Simulation summary

clean GaN(10-10) surface, O atom (in ClMoO2; bonded to Mo) of the adsorbed product of the step MoO2Cl2 → MoO2Cl* + Cl*, coverage 1.01 per nm²
functional: r2SCAN+rVV10
remark: the product may have lower forms
bond length O-Mo: 1.66 Å
height above the adsorbate-free surface's top heavy atom: 2.8 Å